First-principles data

Task: estimate the HSEsol result for SnB2TiS6 [R-3] (+1% biaxial strain in the (0001) plane).
Answer: calculated Eg (direct) 1.008 eV, E_strain 1.426 meV/atom and avg. in-plane stress (+ = tension) 1.181 GPa

Task: estimate the DFT (PBEsol) result for TaNbMo2 [Fm-3m] (remark: doubtful).
Answer: electronic DOS in a window of about ±0.2 eV centered on the Fermi energy 0.615 states/eV per atom